DFT results

Within r2SCAN, a Ga atom (bonded to 4 O; 2.84 Å from the defect) at an O vacancy holding one H (charge +1; as H on metal; the missing O was bonded to 2 Ga and 1 Zn; nearest metals Ga at 1.6 Å, Zn at 2.6 Å, Ga at 2.7 Å, Ga at 2.9 Å and Ga at 3.1 Å) in a-In–Ga–Zn–O with cation ratio In:Ga:Zn = 1:2:1 (remark: such values missed their lab check; a learned potential made the glass) is found to have a ⁷¹Ga QCC (C_Q) of -11.0 MHz and an asymmetry parameter η of the electric field gradient tensor of 0.77. the surface reaction SiHBr3_ads → SiHBr2_ads + Br_ads on C54-type TiSi2(131) terminated by both Si and Ti atoms (axis convention a < b < c) was studied in RPBE//rev-vdW-DF2 (remark: not checked against measurements), where its energy of reaction with all species adsorbed separately equals -2.06 eV. Within LAK on r2SCAN geometries, an O atom (bonded to 2 In and 1 Ga; 3.35 Å from the defect) at an O vacancy with one H 3.1 Å away (charge -1; as H on metal; the missing O was bonded to 1 In, 2 Ga and 1 Zn; the metals nearest to the vacant site are Zn at 1.6 Å, In at 2.0 Å, Ga at 2.3 Å, In at 3.2 Å and Ga at 3.4 Å) in a-InGaZnO4 (low density, 5.24 g/cc) (remark: such values missed their lab check; a learned potential made the glass; it may ionize in a larger cell; metals trap two of the electrons, and in HSE06 such forms are almost never as stable as charge +1) is found to have a nuclear quadrupole coupling constant C_Q of ¹⁷O of 5.75 MHz. Within HSE06 on r2SCAN geometries, an O atom (bonded to 2 Ga and 1 Zn at 1.82 to 1.92 Å) in a-Ga-Zn-O (cation ratio Ga:Zn = 1:1) (pristine structure from quench run 3) (remark: such values missed their lab check; a learned potential made the glass) is found to have a nuclear quadrupole coupling constant C_Q of ¹⁷O of 5.74 MHz. Within DD-RSH-CAM, an interstitial Li atom (Li_i) in In4AsP3 (space group No. 215) (atomically ordered alloy) (remark: a lower state may be missing; this method missed its lab check) is found to have a q_max (stable charge states) of 1 e and a lowest stable charge state of 0.00 e. the reaction SiIN(C(CH3)(NCH3))(CH3)* → SiN(C(CH3)(NCH3))(CH3)* + I* on Co/Si-terminated CoSi2(110) was studied in rev-vdW-DF2 (remark: the barrier may be too low, as DFT didn't follow the whole path), where its dTS(Si-I), breaking bond equals 3.35 angstrom, its magnitude of the TS imaginary frequency with the slab atoms held fixed equals 11 1/cm, its q_Bader(ads) at the TS equals -1.17 e and its zero-point energy correction to the forward activation energy equals -0.02 eV. Within RPBE//r2SCAN+rVV10, the reaction N-H* + Cu(hfac)(vtms) → N-Cu(vtms)* + Hhfac (first ligand exchange; vtms = vinyltrimethylsilane) on β-Si3N4(0001) with respective NH2 and NH surface densities of 6.0 and 6.0 nm⁻² (calculated in a cell of 1.50 square nanometers) (remark: r2SCAN+rVV10 missed its lab check on barriers; the saddle may be that of another motion) is found to have a transition-state energy above the adsorbed reactants of 1.78 eV, a relative energy of the TS (separated reactants = 0) of 2.34 eV, a reverse barrier from the adsorbed products of 0.32 eV and an overall energy barrier including desorption (largest rise from any state to a subsequent one) of 2.34 eV. the product complex of the gas-phase protolysis Ti(CH3CH(CH3)O)4 + HCl → Ti(CH3CH(CH3)O)3Cl + CH3CH(CH3)OH (spin-zero state) was studied in ωB97X-D3(BJ), where its titanium–oxygen distance for the bond that the reaction cleaves equals 2.24 angstrom, its Mayer bond order of the Ti–O bond broken in the reaction equals 0.35, its hydrogen–chlorine distance for the bond that the reaction cleaves equals 2.43 angstrom, its Mayer bond order of the H–Cl bond broken in the reaction equals 0.04, its Ti–Cl distance (bond formed in the reaction) equals 2.33 angstrom and its MBO(Ti–Cl) for the bond formed during the reaction equals 0.87.